First-principles data

Q: What does DFT (PBEsol) give for the (10-10) surface of hcp Ru (No. 194) (9.3 Å slab)?
A: The surface energy is 3.40 J/m².

Q: What does DFT-LDA give for the (11-20) surface of PbSiGe2 (R3m) (10.6 Å film) (remark: doubtful: it includes the strain energy of another functional's geometry)?
A: The surface energy is 0.77 J/m².

Q: What does DFT (PBE) give for the (101) surface of KFe2As2 (I4/mmm) (7.1 Å film) (remark: doubtful: it includes the strain energy of another functional's geometry)?
A: The surface energy is 0.86 J/m².

Q: What does DFT-LDA give for the (11-20) surface of intermetallic NiCuAl<sub>3</sub> (No. 164) (8.1 Å slab) (remark: doubtful: it includes the strain energy of another functional's geometry)?
A: The surface energy is 1.64 J/m².

Q: What does DFT-LDA give for the (0001) surface of indium copper oxide (InCu<sub>3</sub>O<sub>2</sub>) (No. 166) (6.5 Å slab) (remark: doubtful: it includes the strain energy of another functional's geometry)?
A: The surface energy is 0.25 J/m².

Task: estimate the DFT (PBE) result for the (0 1 0) surface of hafnium niobium carbide (Hf<sub>5</sub>NbC<sub>6</sub>) (No. 12) (4.9 Å slab).
Answer: surface energy 3.60 J/m²

Task: estimate the MACE-MPA-0 (machine-learned potential) result for the (0 0 1) surface of alpha-WSi<sub>2</sub> (15.7 Å slab).
Answer: surface energy 2.23 J/m²

Q: What does r2SCAN meta-GGA give for the (11-20) surface of magnesium zinc selenide (MgZn<sub>2</sub>Se<sub>3</sub>) (No. 156) (4.1 Å slab)?
A: The surface energy is 0.37 J/m².

Q: What does PBE+D4 give for the (110) surface of CsCl-type LaZn (Pm-3m) (5.3 Å film) (remark: doubtful: it includes the strain energy of another functional's geometry)?
A: The surface energy is 1.00 J/m².

Q: What does r²SCAN+D4 give for the (001) surface of α-MgH2 (P42/mnm) (13.5 Å film) (remark: doubtful: it includes the strain energy of another functional's geometry)?
A: The surface energy is 0.85 J/m².

Task: estimate the r2SCAN meta-GGA result for the (11-20) surface of InAlPAs (No. 160) (10.1 Å slab) (remark: doubtful: it includes the strain energy of another functional's geometry).
Answer: surface energy 0.66 J/m²

Task: estimate the DFT (PBEsol) result for the (11-20) surface of Cr<sub>2</sub>NCl (No. 156) (4.7 Å slab) (remark: doubtful).
Answer: surface energy 0.98 J/m²